r2SCAN meta-GGA run on lithium tantalate [R3c], LiNbO3 structure, sheared on the (0001) plane in the [-1100] direction, all other stresses zero finished: shear modulus (at small strain) = 99 GPa
r2SCAN meta-GGA run on hafnium nitride [Fm-3m], fully relaxed (001)[110] shear deformation finished: shear modulus (at small strain) = 133 GPa
r2SCAN meta-GGA run on cobalt disilicide [Fm-3m], fluorite phase, (111)[-1-12] shear deformation with the remaining strain components free to relax finished: shear modulus (at small strain) = 62 GPa
r2SCAN meta-GGA run on carbon [Fd-3m], fully relaxed (111)[1-10] shear deformation finished: shear modulus (at small strain) = 525 GPa
r2SCAN meta-GGA run on hafnium oxide [P21/c], baddeleyite form, lattice parameters a < b < c, monoclinic angle β = 100°, under (110)[00-1] shear stress only finished: shear modulus (at small strain) = 93 GPa
r2SCAN meta-GGA run on silicon carbide [P63mc], 4H structure, (10-11)[-12-10] shear strain applied, other strain components free to relax finished: shear modulus (at small strain) = 207 GPa
r2SCAN meta-GGA run on tantalum nitride [Fm-3m], fully relaxed (110)[1-10] shear deformation (remark: in r2SCAN the structure is unstable, or nearly so, even before it's strained) finished: shear modulus (at small strain) = 313 GPa
r2SCAN meta-GGA run on alumina [R-3c], corundum-type, under pure shear stress along [0-111] on (01-12) finished: shear modulus (at small strain) = 193 GPa